Simulation summary

At the r²SCAN+rVV10 level, HBr-covered tetragonal SrTiO3(001), TiO2-terminated, at 7.4 HBr per nm², starting from the bare surface (1.21 nm² surface cell) (remark: a rebuilt layer, which a real surface needn't reach) shows a mean bond length before surface treatment for the retained back bonds to titanium of a lifted surface oxygen atom binding 2 added H of 1.847 Å and a mean d(O–Ti) of intact back bonds after modification (lifted surface O bearing 2 added H) of 2.100 Å.

According to transition-state theory on r²SCAN+rVV10, one triplet O2 molecule in glassy CaMgSi2O6 (at one cell's bottleneck, in a ring of 2 Ca, 1 Mg, 3 Si and 6 O atoms, centred 1.74 Å from the nearest atom of the undisturbed glass, closest contact O to O 2.30 Å) (remark: not checked against measurements; a learned potential made the glass; bonds of the glass change; the search can miss sites where the gas takes an electron or reacts; a lower path may be missing; uncertain by an order of magnitude or more; a real film may be far more permeable) has a log₁₀ gas permeability in mol·m/(m²·s·Pa), that cell, dilute limit, 25 °C of -63.1, a log₁₀ gas permeability in mol·m/(m²·s·Pa), that cell, dilute limit, 200 °C of -45.6, a log₁₀ gas permeability in mol·m/(m²·s·Pa), that cell, dilute limit, 400 °C of -36.6 and a log₁₀ gas permeability in mol·m/(m²·s·Pa), that cell, dilute limit, 900 °C of -27.5.

At the r²SCAN+rVV10//rev-vdW-DF2 level, H2 adsorbed on Al/Ir-terminated IrAl(110) precovered with 11.7 H per nm² (1.02 nm² cell) (remark: the same calculation in rev-vdW-DF2 missed its lab check on clean surfaces) shows a ΔE_ads (negative for stable adsorption) of -0.06 eV.

At the r²SCAN+rVV10//rev-vdW-DF2 level, adsorbed CH2CCHNH2 → adsorbed CH2CCHNH + adsorbed H on θ-CuAl2(101) with Al/Cu termination (remark: not checked against measurements) shows a reaction energy relative to isolated adsorbed species, without coadsorbate interactions of -0.36 eV.

At the level of a mean-field microkinetic model on RPBE//rev-vdW-DF2 (worse than guessing on published processes), thermal ALD of rhodium films on Rh(100) from Rh(CH2CHCH2)(CO)2, with CH3OH as the second reactant (doses: 10 Pa for 2 s then 100 Pa for 10 s, with 5 s purges) (remark: this model missed its lab check; the model has no sink for the precursor's carbon, so any that stays limits growth; saturation is unsure, as dense layers rebuild the surface; no growth of Rh, with solid C favoured; that may be false, as this functional puts deposition too far uphill) shows a net GPC (Rh, 100 °C) of 0.00 atoms/nm², a net GPC (Rh, 200 °C) of 0.00 atoms/nm², a net GPC (Rh, 300 °C) of 0.00 atoms/nm² and a net GPC (Rh, 400 °C) of 0.00 atoms/nm².

According to transition-state theory on RPBE, isolated Pt_ad on Al(111) (biaxial tension, ε = 1.5%) (remark: not checked against measurements; the adatom is metastable, as it's lower once it enters or rearranges the surface; the prefactor is assumed, and may be tenfold off; only a scale, as the barrier is under 3 kT) has a jump rate per path along the easiest diffusion direction at 100 °C of 5.4e+11 s⁻¹, a jump rate per path along the easiest diffusion direction at 250 °C of 1.6e+12 s⁻¹ and a jump rate per path along the easiest diffusion direction at 400 °C of 3.2e+12 s⁻¹.

At the rev-vdW-DF2 level, SiHI2 adsorbed on the Si-terminated Mo3Si(110) surface precovered with 11.8 Si atoms/nm² (surface cell area 1.35 nm²) shows a total net Bader charge summed over the adsorbate atoms of -0.08 e, a Δφ on adsorption of 0.02 eV and an ω_max of the adsorbate (harmonic) of 2106 cm⁻¹.

According to r²SCAN+rVV10//rev-vdW-DF2, Co(Me-amd)2 adsorbed on Si-terminated CoSi2(111) precovered with 6.1 Co per nm² (1.49 nm² cell, Me-amd: N,N'-dimethylacetamidinate) (remark: the same calculation in rev-vdW-DF2 missed its lab check on clean surfaces; may include the slab's own magnetism; may be bound too weakly, as this method favours another spin) has a ΔE_ads (negative for stable adsorption) of -4.05 eV.

At the HSE06-D3//r²SCAN+rVV10 level, O2 on α-cristobalite SiO2 (101) with 4.9 OCH3 per square nanometre (coverage 0.61 per nm², reacted: O2H (with H from the surface, on C)) (remark: not checked against measurements; other products may be lower) shows a reactive adsorption energy relative to the gas-phase molecule (negative = exothermic) of -1.20 eV.

According to LAK on r²SCAN geometries, an O atom (bonded to 3 Ga and 1 Zn; 2.77 Å from the defect) at an O vacancy with one H 2.0 Å away (charge -1; as H on metal; the missing O was bonded to 1 In and 2 Ga; the metals nearest to the vacant site are Ga at 1.5 Å, In at 1.6 Å, Ga at 2.3 Å, Ga at 3.3 Å and Zn at 3.6 Å) in non-crystalline In–Ga–Zn oxide with [In]:[Ga]:[Zn] = 1:4:1 (remark: such values missed their lab check; a learned potential made the glass; metals trap two of the electrons, and in HSE06 such forms are almost never as stable as charge +1) has a ¹⁷O quadrupolar coupling constant C_Q of -3.24 MHz.

According to r²SCAN+rVV10, the band of the O-H stretch of hydrogen-bonded OH bonded to Ga and Hf (one mode per cell) at the reacting site after the step O-HfCl3* + H2O → O-HfCl2(OH)* + HCl (earlier: HfCl4 binds at O-H and loses Cl as HCl) on OH-terminated amorphous InGaZnO4 (6.9 OH nm⁻²) (cell area 1.2 nm²) (remark: one small patch, and a learned potential made the glass; other bonds also changed, which the equation doesn't show; the product may have lower forms) has a mean internuclear distance r of the bonds taking part in the stretch of 0.974 Å, a bond-parallel Cartesian force constant k_∥ between the two bonded atoms of 43.6 eV/Å² and a hydrogen-bonded H···O separation of 1.89 Å.

At the optB88-vdW//rev-vdW-DF2 level, the surface reaction SiH2Cl2(ad) → SiHCl2(ad) + H(ad) on the Si termination of C54-TiSi2(111) in the presence of 5.9 preadsorbed I atoms per nm² (surface cell area 1.36 nm²) (remark: the same calculation in rev-vdW-DF2 missed its lab check on clean surfaces' barriers; the surface itself rearranges; the layer rearranges into a lower form than its reference; the layer has a lower arrangement that the search missed; counts from the reactant's rearranged layer; the top may be too high, as its layer is in a higher form than the reactant's) shows an intrinsic activation energy of the surface step, from the adsorbed reactant of 1.20 eV.